free-standing (110) slab of tetragonal (P42/nmc) HfO<sub>2</sub> with 6 cation layers, indexed with a = 3.6 Å, b = 3.6 Å, c = 5.2 Å, 1 × (O → 2 Cl) per 26 Å² surface cell on each side | HSE06 on r2SCAN+rVV10 geometries (remark: not checked against measurements) | energy of the crystal that it was cut from relative to the bulk monoclinic (P21/c) phase: 154.7 meV per cation